Computed values

When PdAsSe (No. 198) is calculated with PBE, the density ρ is 7.33 g/cm³, the ΔE vs. competing phases is -50 meV per atom, the atomization energy per atom is 3.46 eV per atom and the DOS at E_F is 0.52 per eV per atom. In the lab, PdAsSe (kalungaite, Pa-3) shows a density of 7.59 g/cm³ (calculated from X-ray cell, natural mineral).
When Cu7O8 (No. 2) is calculated with r²SCAN+rVV10, the density ρ is 5.98 g/cm³, the atomization energy per atom is 4.17 eV per atom and the DOS at E_F is 0.165 per eV per atom.